Calculated properties

| Compound | Symmetry | System | Functional | Remark | Result |
|---|---|---|---|---|---|
| La3CaSe4 | No. 65 | - | DFT-r2SCAN | - | volume 27.9 Å3/atom |
| Ge6SiC | P3m1 | -2.4% biaxial strain in the (0001) plane | GFN1-xTB (tight binding) | - | volume 20.5 Å3/atom |
| Ti2ZrCr2CP4 | No. 44 | - | PET-OMat-S (machine-learned potential) | - | lowest Γ-point phonon frequency excluding acoustic modes (imaginary reported as negative) -79.75 cm-1 |
| ordered Ti0.5Hf0.5N | No. 166 | - | PBEsol+DMFT | - | maximum dynamically screened moment of a d shell in the paramagnetic state 0.125 Bohr magnetons; largest instantaneous d-electron local moment 1.452 Bohr magnetons; quasiparticle mass enhancement factor m*/mb 1.172 |
| Pb4Fe | No. 124 | on the lattice of FeSn4 | DFT-r2SCAN | doubtful | Hill-averaged shear modulus GH 17.76 GPa; polycrystalline Young's modulus (Hill) 50.31 GPa; stiffness matrix element C11 183.8 GPa; stiffness matrix element C12 90.84 GPa; stiffness matrix element C13 74.01 GPa; stiffness matrix element C33 106.9 GPa |
| Co3Nb2 | No. 139 | - | DFT-PBEsol | - | volume 13.0 Å3/atom |
| Ti3NbSiC2 | Cmcm | - | DFT-PBEsol | - | Debye temperature ΘD from the average sound velocity 670.8 K |
| TiVCN | No. 160 | - | optB88-vdW | - | formation energy -1.23 eV per atom |